Simulation summary

compound	symmetry	case	functional	remark	result
ZrSnSe4	P2/m, #10	-	revTPSS	-	density of states N(E) averaged over approximately EF ± 0.2 eV 0.241 states/eV per atom
Ba3Al2Ge2	Immm, #71	-	PET-MAD-S 1.6 (machine-learned potential)	-	B0 38 GPa
Sb2S2Se	R-3m, #166	-	rev-vdW-DF2	-	enthalpy of formation -0.30 eV/atom
Co4AgNiAl2	Cmmm, #65	-	MACE-MPA-0 (machine-learned potential)	-	isotropic shear modulus μ (Hill approximation) 54.99 GPa; polycrystalline Young's modulus (Hill) 147.1 GPa; Poisson's ratio (Voigt–Reuss–Hill average) 0.338; longitudinal wave velocity of the polycrystalline aggregate 5.421 km s⁻¹; transverse elastic wave velocity in the polycrystal 2.685 km s⁻¹; elastic Debye temperature θD 387.5 K
NbPtSTe3	P3m1, #156	-	r²SCAN+rVV10	-	cell length a 3.773 Å; c-axis lattice parameter 12.54 Å; calculated density 7.548 g/cm3; average distance from each atom to its closest neighbor 2.646 Å
MoNbCSi	R3m, #160	at p = 3 GPa	vdW-DF	-	theoretical bandgap 0.00 eV
RbTmO2	R-3m, #166	-	HSEsol	-	largest local magnetic moment (spin contribution) 1.943 μ_B
WMo2S3Se3	Cm, #8	-	r²SCAN+D3(BJ)	-	cell length a 12.89 Å; unit cell dimension b 3.235 Å; c-axis lattice parameter 9.848 Å; calculated density 6.786 g/cm3; average distance from each atom to its closest neighbor 2.439 Å; conventional unit cell angle β 122.3 deg
CaLuSeS	P4mm, #99	-	DFT (PBEsol)	-	enthalpy of formation -1.93 eV/atom
Hf3Co2Cu3	P-62m, #189	-	AM05	-	density of states N(E) averaged over approximately EF ± 0.2 eV 0.777 states/eV per atom
UCdO4	R-3m, #166	+4.5% biaxial strain parallel to (0001)	DFT (PBEsol)	-	lowest q = 0 optical phonon frequency ν_opt (minus sign if imaginary) 83.35 1/cm; average electronic part of the relative permittivity 7.052; n_avg (long-wavelength limit, mean over directions) 2.656; optical anisotropy Δn (ne − no) -0.295
La2RhAl4Ge2	I4/mmm, #139	-	MACE-MPA-0 (machine-learned potential)	without LO-TO splitting	highest phonon wavenumber at q = 0 (without LO–TO splitting) 353 1/cm
C28H32CdO9	C2, #5	-	r²SCAN+rVV10	-	average electron effective mass 3.16 m0
hcp Mg	-	+2% biaxial strain parallel to (0001)	PET-OMat-S (machine-learned potential)	-	lowest q = 0 optical phonon frequency ν_opt (minus sign if imaginary) 133.1 1/cm
Cu4Ga	I-42m	-	DFT-LDA	doubtful: it includes the strain energy of another functional's geometry	enthalpy of formation 0.31 eV/atom
B4NP2As	P3m1	at 10 GPa	r²SCAN0	doubtful	theoretical bandgap 1.37 eV